Calculated properties

formula  space group  system  method  result
Mo₆Ti₇  R3̄m  -  SevenNet-l3i5 (machine-learned potential)  incompressibility 169 GPa
C₂N₂S₃  Pnma  2 GPa  HSE12s  calculated lowest direct band-gap energy E_dir 3.832 eV; directional harmonic mean hole mass ⟨1/mh*⟩⁻¹ 2.050 m₀